Computed values

| Formula | Space group | System | Theory | Average outward displacement of the defect's nearest neighbors [Å] | Maximum host-atom displacement [Å] |
|---|---|---|---|---|---|
| trigonal TiNb3Al2C2 | P3m1 | neutral V_Nb (site 2 of 3), calculated in a cell of 32 atoms | PBE | 0.047 | 0.097 |